Calculated properties

IGZO [No. 10], pair made of a zinc-on-gallium antisite defect and a zinc-on-gallium antisite defect (Zn_{Ga}–Zn_{Ga}), Ga and Zn ordered in rows, charge 0, spin 1, about C2h symmetry, nucleus: In with 6 O at 2.16 to 2.21 Å, 3.27 Å from the atom with the most spin, mean of 2 alike by PBEsol on HSE06 geometries (remark: a mean over unlike nuclei or directions; not a gapped ground state in this method) → e²Qq/h of ¹¹⁵In 177 MHz, integrated spin magnetization in the atom's Voronoi volume -0.001 electrons
alpha-quartz SiO2 [P3221], Pb on Si's site, charge +1, spin 1/2, about C1 symmetry, nucleus: Si with 4 O at 1.58 to 1.70 Å, 1.7 Å from the atom with the most spin by HSE06 (remark: HSE06, which gave the structure, may spread the hole too far) → integrated spin magnetization in the atom's Voronoi volume -0.016 electrons, spin-up minus spin-down s occupation in the atom's PAW sphere -0.004 electrons, spin-up minus spin-down p occupation in the atom's PAW sphere -0.011 electrons, atomic d spin population ρ_d (PAW sphere) -0.005 electrons
bare (110) face of RuAl, Si atom (bonded to 4 O, and to Ru of the surface) of intact adsorbed Si(OEt)4, coverage 1.00 per nm² by PBEsol ΔSCF on r2SCAN+rVV10 geometries (remark: not checked against measurements; at best metastable, as a reacted form is lower) → core-level Si 2p3/2 binding-energy shift (relative to Si bonded to 4 O in gaseous Si(OEt)4, after adding the adsorbate-free surface's work function) -1.35 eV
SrF2 (111), ligand transfer F* + Si(CH3)4 → CH3* + SiF(CH3)3, which hands CH3 to a top Sr atom (originally bonded to 7 F), 1.29 nm² cell by r2SCAN+rVV10 (remark: this method missed its lab check on barriers) → reaction barrier with respect to the adsorbed reactant 2.51 eV, ΔE_TS (relative to the separated reactants) 2.14 eV, reverse barrier from the adsorbed products 1.18 eV, overall energy barrier, desorption included (largest energy rise from any state to any later state) 2.51 eV
(0001) Al0.25Ga0.75N capped with Al2O3, O atom (bonded to 2 Al at 1.69 to 1.73 Å with an angle of 120°; 3.4 Å from the defect's centre; 4.9 Å into the amorphous Al2O3 from the interface at the Ga face (0001) of Al0.25Ga0.75N) at an O vacancy (charge 0; 3.9 Å into the amorphous Al2O3 from the interface at the N face (000-1) of Al0.25Ga0.75N) in a stack by HSE06 ΔSCF (remark: atoms' shifts narrowly missed their lab check; one small model of the interface; the glass has partly ordered) → XPS binding-energy shift of O 1s from the same atom's defect-free value -0.04 eV
a-HfO2 between two TiN(001) contacts (5.2 extra O/nm²), O atom (bonded to 5 Ti at 2.05 to 2.23 Å; 0.1 Å from the defect's centre; in the electrode's outer plane) at an N vacancy (in the electrode's outer plane) in a stack by r2SCAN ΔSCF (remark: atoms' shifts narrowly missed their lab check; one small model of the interface; the stack has a lower, rebuilt form; atoms move off their sites; the oxide's binding energies are probably too high) → O 1s XPS peak position in binding energy (E_F = 0, calibrated to one measured peak) 530.81 eV
charge-compensated Yb-doped tetragonal Hf0.5Zr0.5O2 (P42/nmc) with Yb on 6.25% of cation sites and vacancies on 1.56% of O sites, stress-free, one quasi-random Hf15Zr15Yb2O63 cell by r2SCAN+rVV10 (remark: not checked against measurements) → shortest cell edge in the pseudocubic setting 5.076 Å, intermediate pseudocubic lattice parameter 5.082 Å, longest edge of the pseudocubic cell 5.164 Å
CH3N(CH3)CHCHN(CH3)CH3* dissociation to CH3N(CH2)CHCHN(CH3)CH3* + H* on Ni-terminated δ-Ni2Si(100) (cell axes ordered b < a < c) by RPBE//rev-vdW-DF2 → activation barrier relative to the adsorbed reactant 0.80 eV, saddle-point energy with respect to the gaseous reactant 0.11 eV
the reaction C2* → 2 C* on Ir(111) by harmonic transition-state theory on optB88-vdW//rev-vdW-DF2 (remark: the same calculation in rev-vdW-DF2 missed its lab check on barriers) → log10 k_f(200 °C) in s⁻¹ 3.0, log10 k_f(300 °C) in s⁻¹ 4.7, log10 k_f(400 °C) in s⁻¹ 5.9, base-10 logarithm of the per-site reverse rate constant in s⁻¹ at 300 °C and unit coverages -3.0
aluminum [No. 225], oxygen interstitial (O_{i}), under 1 bar of O2, if no compound forms by r2SCAN+rVV10 on rescaled r2SCAN geometries (remark: the same calculation in r2SCAN missed its lab check on heats of solution; beyond the dilute limit, so only a formal value) → log₁₀ c_eq (dissolved O atoms per host atom, T = 100 °C) 44.5, log₁₀ c_eq (dissolved O atoms per host atom, T = 400 °C) 22.7, log₁₀ c_eq (dissolved O atoms per host atom, T = 800 °C) 12.6
m-hafnia, lanthanum-on-hafnium substitution (La_{Hf}), charge +2, spin 3/2, about C1 symmetry, nucleus: La with 7 O at 2.34 to 2.42 Å, part of the defect, 4.31 Å from the atom with the most spin by PBEsol on HSE06 geometries (remark: a lower, rearranged state exists) → integrated spin magnetization in the atom's Voronoi volume 0.049 electrons
charge-compensated Sr-doped tetragonal Hf0.5Zr0.5O2 (P42/nmc) with Sr on 3.12% of cation sites and vacancies on 1.56% of O sites, clamped to the polar phase's (111) plane at +3% biaxial strain, in its own lowest orientation, one quasi-random Zr16Hf15SrO63 cell by r2SCAN+rVV10 (remark: this method missed its lab check; the tetragonal cell is distorted, and is tetragonal only on average) → average low-frequency dielectric constant at constant strain 26.6, clamped static out-of-plane κ for a fourfold axis about 55° to the film normal 26.6, minimum principal static dielectric constant (clamped, constant strain) 18.8, intermediate principal low-frequency dielectric constant at constant strain, ionic plus electronic 28.9, greatest principal value of the static relative permittivity tensor at zero strain change 32.0
wet-etch step in which aqueous OH⁻ breaks the Ge-Si bond of the SiGe cluster model Ge(SiH3)3-SiH3, 3 further explicit waters, etchant at 1 mol/L, direct path with no adduct by ωB97M-V/SMD//B3LYP-D4 (remark: this method missed its lab check; in ωB97M-V/SMD it lies below a neighboring minimum, so is no barrier from that side) → ΔG(TS1) vs. separated reactants (Ge-O forms, Ge-Si breaks, 25 °C) 115.9 kJ mol⁻¹
gaseous Si(allyl)Me3 by PBE0-D3(BJ) → shortest Si-C bond length (center to ligand) 1.874 Å, longest Si–C distance from central atom to ligand 3.737 Å, IAO atomic charge at the Si centre 1.19 e, q_Bader(Si), central atom 2.83 e
decomposition of *P2 to 2 *P over PtSi(011) with Si termination (axis convention b < a < c) by optB88-vdW//rev-vdW-DF2 (remark: not checked against measurements) → reaction energy with each species adsorbed separately 0.58 eV
S-site C in free-standing GaS single layer by HSE06 (remark: such sites, shapes and spins missed their lab check) → net spin magnetic moment (q = -2) 0.0 Bohr magnetons, nearest-neighbour C–Ga distance in charge state -2 1.92 Å, net atomic charge of C from Bader analysis, charge state -2 -1.44 e